compound  space group  functional  result
Mg2Pd4GaSn  R-3m  DFT-r2SCAN  mean Bader basin volume (Mg) 5.4 Å³; mean Bader basin volume (Pd) 20.7 Å³; mean Bader basin volume (Ga) 13.8 Å³; mean Bader basin volume (Sn) 19.1 Å³
Al3Mo4Nb2C3  C2/c  DFT-r2SCAN  mean Bader basin volume (Nb) 14.4 Å³; mean Bader basin volume (Mo) 16.2 Å³; mean Bader basin volume (Al) 13.7 Å³; mean Bader basin volume (C) 9.6 Å³
Zn3Cu9La  C2/m  DFT-r2SCAN  mean Bader basin volume (La) 20.3 Å³; mean Bader basin volume (Cu) 13.6 Å³; mean Bader basin volume (Zn) 12.9 Å³
GdCs3F6  I4/m  DFT-r2SCAN  mean Bader basin volume (Cs) 37.6 Å³; mean Bader basin volume (Gd) 14.6 Å³; mean Bader basin volume (F) 18.7 Å³
Y4N2Se2S  C2/m  DFT-r2SCAN  mean Bader basin volume (Y) 14.8 Å³; mean Bader basin volume (N) 19.2 Å³; mean Bader basin volume (Se) 37.5 Å³; mean Bader basin volume (S) 27.7 Å³
Al3Ni4V  P4/mmm  DFT-r2SCAN  mean Bader basin volume (V) 9.5 Å³; mean Bader basin volume (Ni) 16.6 Å³; mean Bader basin volume (Al) 6.3 Å³
PdAgCl2F4  P-1  DFT-r2SCAN  mean Bader basin volume (Ag) 16.4 Å³; mean Bader basin volume (Pd) 11.2 Å³; mean Bader basin volume (Cl) 23.1 Å³; mean Bader basin volume (F) 13.5 Å³
Ga2Fe2LaC  P4/mmm  DFT-r2SCAN  mean Bader basin volume (La) 20.8 Å³; mean Bader basin volume (Fe) 11.9 Å³; mean Bader basin volume (Ga) 17.7 Å³; mean Bader basin volume (C) 11.7 Å³